According to DFT (r2SCAN), Zn5Ga16Ge3As24 (P2) has a magnetic moment of 0.00 μB/atom.